Computed values

interstitial H near the Si(110)/SiO2 interface, 1.5 Å into the Si from interface 1, bonded to 2 Si at charge +1, bonded to 1 Si at charge -1
functional: r2SCAN meta-GGA
remark: one site in one model; a metastable level in HSE06; its depth differs with its charge; the same calculation in HSE06 missed its lab check
defect level (0/-1) above EV of silicon: 0.58 eV